{"compound": "sodium neodymium titanium oxide (NaNdTi2O6)", "space_group": "Pmn2_1", "method": "r2SCAN", "atomic volume [Å³/atom]": 11.4}
{"compound": "potassium tungsten selenide (KW3Se9)", "space_group": "P1", "method": "r2SCAN+rVV10", "atomic volume [Å³/atom]": 24.4}
{"compound": "lithium metavanadate", "space_group": "R3c", "method": "r2SCAN+rVV10", "atomic volume [Å³/atom]": 9.3}
{"compound": "Na6As2S7", "space_group": "R3", "method": "r2SCAN", "atomic volume [Å³/atom]": 22.9}